Calculated properties

| crystal | case | theory | remark | vertical level above valence band of 4H-SiC (charge -1 to -2) [eV] | relaxation energy after the vertical transition (charge -1 to -2) [eV] | vertical level above valence band of 4H-SiC (charge -2 to -1) [eV] | relaxation energy after the vertical transition (charge -2 to -1) [eV] | mass-weighted displacement ΔQ between the charge states (-1/-2) [amu^½ Å] |
|---|---|---|---|---|---|---|---|---|
| C vacancy near the interface of nitrided SiO2 on the polar faces of 4H-SiC | 5.8 Å into the 4H-SiC from interface 2, the C face, (000-1), of 4H-SiC against nitrided SiO2, at a site bonded to 4 Si | DFT-HSE06 | one site in one model; a metastable level; this method missed its lab check; includes rebonding | 3.43 | 0.68 | 2.16 | 0.59 | 3.1 |